DFT results

At the r²SCAN+rVV10 level, monoclinic C14H15NO3 (P21, no. 4) shows an elastic shear modulus of 4.4 GPa, a Young's modulus of elasticity of 11.7 GPa, a Poisson's ratio σ of 0.33, a crystal density of 1.36 g/cm³, a bulk modulus −V(∂P/∂V) of 11.2 GPa and a universal elastic anisotropy index of 0.87.